When the Ba1 S4 W1 (100) surface (I-4) is calculated with band alignment in G0W0 (on r2SCAN's bands), the quasiparticle ionisation energy (IE) from G_0W_0 is 7.11 eV and the depth of the G0W0 quasiparticle conduction band edge below the vacuum level is 4.33 eV.
Measurements on Bi1 Cl1 S1 (Pnma) find a band gap of 1.89 eV (SbSI type). We ran DD-RSH-CAM with spin-orbit coupling on Bi1 Cl1 S1 (Pnma) and found that its computed energy band gap is 2.11 eV.